When Co3Zn10 (No. 42) is calculated with r2SCAN, the mean Bader charge (Co) is -0.21 e and the mean Bader charge (Zn) is 0.06 e.
When C10H16CaCuO10 (No. 2) is calculated with HSE06, the computed least direct gap is 4.45 eV.
When YScPt2 (No. 38) is calculated with r2SCAN, the volume is 20.4 Å³ per atom.
When C7H5BrClNO2 (No. 1) is calculated with r2SCAN+rVV10, the electron mass (at 21° from [110]) is 3.1 m_e and the electron mass (at 19° from [1−10]) is 4.1 m_e.
When FrCo5Se8 (C2/m) is calculated with HSE06, the computed least direct gap is 0.84 eV, the computed band gap with spin-orbit coupling is 0.31 eV and the computed least direct gap with spin-orbit coupling is 0.73 eV.
When Gd3AlO (No. 221) is calculated with r2SCAN, the mean Bader basin volume (Gd) is 20.7 Å³, the mean Bader basin volume (Al) is 35.6 Å³ and the mean Bader basin volume (O) is 11.6 Å³.
We ran r2SCAN on NaGaSiO4 (No. 173) and found that its electron density of states mass is 0.46 m_e, its effective density of conduction states at 300 K is 7.8e+18 per cm³, its distance to the next conduction band is 1.90 eV, its hole mass is 22 m_e, its hole density of states mass is 16 m_e and its effective density of valence states at 300 K is 1.6e+21 per cm³.
When RbCaScCl6 (No. 163) is calculated with r2SCAN+rVV10, the energy of formation is -2.58 eV per atom.
We ran r2SCAN on La2Mg3Ag2 (No. 12) and found that its states at the Fermi level per eV per atom of its element (La 5d) is 1.50, its states at the Fermi level per eV per atom of its element (La 4f) is 0.13 and its states at the Fermi level per eV per atom of its element (Ag 4d) is 0.046.
We ran r2SCAN+U on KMnPuCl6 (P-31c) and found that its computed band gap is 2.01 eV.
We ran r2SCAN on Ca4Ta2O9 (No. 60) and found that its mean electron mass is 4.70 electron masses.
When Rb2Y2TeSe3 (No. 156) is calculated with r2SCAN+rVV10 shifted to the HSE06 gap, the refractive index at 589 nm (across c) is 2.56 and the refractive index at 589 nm (along c) is 2.39.